DFT results

| Compound | Space group | Functional | Result |
|---|---|---|---|
| CdMnIn4Se8 | P-4 | r²SCAN+rVV10 | effective hole mass parallel to the ab plane 2.0 m_e; m_h* along c 2.1 m_e |
| Cr3CoB3 | Cmcm | r²SCAN | PDOS(E_F) of chromium 3d orbitals per eV per atom of Cr 0.80; PDOS(E_F) of cobalt 3d orbitals per eV per atom of Co 0.77; PDOS(E_F) of boron 2p orbitals per eV per atom of B 0.079 |
| Nb3GaSi | Cmmm | r²SCAN | average Bader volume of Nb 16.0 Å3; average Bader volume of Ga 16.8 Å3; average Bader volume of Si 16.8 Å3 |
| C11H16Cl4 | P2_1 | r²SCAN+rVV10 | m_e* 5.00 m_e |
| Sc2NiIr | Fm-3m | r²SCAN | density of states at the Fermi energy 0.54 per eV per atom |
| Ni8Ru | I4/mmm | r²SCAN | real part of the dielectric function at 633 nm -15; ε_2 at 633 nm 27 |
| Mg3V2Al18 | Fd-3m | r²SCAN | average Bader volume of Mg 7.1 Å3; average Bader volume of V 14.7 Å3; average Bader volume of Al 18.3 Å3 |
| Tl2US4 | Pbam | r²SCAN+rVV10 | energy offset between the first and second valence bands 0.07 eV |
| Nb14SnSb | Cmmm | r²SCAN | CIELAB lightness 81; a* (CIELAB colour) 1; CIELAB b* 4; chroma in the CIE L*a*b* colour space 5 |
| CuTiTeO6 | C2/c | r²SCAN shifted to the HSE06 gap | static index of refraction (electronic only) 2.09; clamped-ion dielectric permittivity ε(∞) 4.37; refractive index at a wavelength of 589 nm 2.15; double refraction at long wavelengths 0.128; birefringence at a wavelength of 589 nm 0.128; constringence 23 |
| Y3Cu2 | P4/mbm | r²SCAN | absorptive part of the interband relative permittivity at 0.5 eV 56; absorptive part of the interband relative permittivity at 0.75 eV 46; absorptive part of the interband relative permittivity at 1 eV 35; absorptive part of the interband relative permittivity at 1.25 eV 25; absorptive part of the interband relative permittivity at 1.5 eV 27; absorptive part of the interband relative permittivity at 2 eV 13 |
| RbEuGaTe3 | Cmcm | r²SCAN+rVV10 | volume 36.6 Å³ per atom |